Calculated properties

formula, space group, system, theory, result
Cs2AsTe3, P21/c, "neutral Cs_i, 24-atom supercell", DFT-LDA, calculated width of the largest electronic gap close to E_F 0.590 eV; calculated HOMO-LUMO energy gap ΔE_HL 0.000 eV
Ta4Mo5, I4/mmm, "Nb_Ta, 1 of 12 replaced", PET-MAD-S 1.6 (machine-learned potential), ΔE_sub 0.1 eV